Simulation summary

Crystal  Symmetry  Method  in-plane (ab) electron effective mass [mₑ]  Electron effective mass me* along the c direction [mₑ]
RbNa2Ag3As2  R-3m  r2SCAN+rVV10  0.15  2.3